compound	symmetry	theory	remark	net moment [μB per atom]
K2HgO2	I4/mmm	r²SCAN	-	0.00
Ca2RhNbO6	P2_1/c	HSE	-	0.00
K3CaHP2O8	C2/m	r²SCAN	-	0.00
Ga5(As4O13)(AsO4)3	P3	r²SCAN	-	0.00
CuRu2Br6	Cm	r²SCAN	the magnetic order is undecided	0.11
Re2Mn4Fe8Si4Bi5	Cmmm	r²SCAN	-	1.54
Sb8Te	R3	r²SCAN+D4	-	0.00
Y6Hf5N9	R-3m	r²SCAN	-	0.00
Zr3Be2Si2Bi2	P-3m1	r²SCAN	-	0.00
Mg2Be2As2Te	R-3m	HSE06+D3	-	0.00
BaTe3O9	Pnma	HSE	-	0.00
SrIr2O6	P-31m	HSE	the magnetic order is undecided	0.00
GaSCl	P3m1	r²SCAN+D4	-	0.00
NaTaPd6	Pmmn	r²SCAN	-	0.00
CaRh2Sn	Fm-3m	r²SCAN	-	0.00
YSbTe	P4/nmm	r²SCAN	-	0.00